Simulation summary

crystal	symmetry	case	method	remark	work function [eV]
(100)-oriented MoAl surface	P4/nmm	8.0 Å film	r²SCAN+SOC	-	4.08
TaSn3S8	C2/m	freestanding sheet, 2 layers	r²SCAN	-	5.57
VSiTe	P4/nmm	freestanding sheet, 3 layers	HSE06+D3(BJ)	-	4.52
(100)-oriented CrB-type tungsten monoboride surface	-	9.5 Å film	r²SCAN+rVV10	-	4.86
(11-20)-oriented ScAgSn surface	P-6m2	9.3 Å film	vdW-DF	-	4.00
(110)-oriented La3RhSe2 surface	I4/mmm	12.1 Å film	r²SCAN	-	2.65
(311)-oriented Cu3Au-type NbIr3 surface	-	7.0 Å film	HSE06	-	4.61
ZrAuGa	P63mc	(11-20) surface, 8.7 Å film	HSE06	-	4.53
(110)-oriented ScZrRuIr surface	F-43m	11.4 Å film	optB88-vdW	-	4.38
(110)-oriented ScRhCuAl surface	F-43m	13.1 Å film	HSE06	-	3.92
(001)-oriented SrSi2-type barium disilicide surface	-	15.0 Å film	r²SCAN	doubtful	3.05
(001)-oriented Zr6NbRh5 surface	Immm	6.9 Å film	r²SCAN	-	4.04
(100)-oriented Ta8Nb5 surface	P-1	15.7 Å film	PBEsol	-	4.17
Mg4IrPtSi2	P-6m2	(11-20) surface, 8.4 Å film	rMS-RPBEl	-	4.08
HfSi2	-	(0001) film, about 11 Å thick, with Nb for the outermost Hf	vdW-DF-cx	-	4.12
TaMo3Se8	Pm	freestanding sheet, 1 layer	rVV10	-	5.42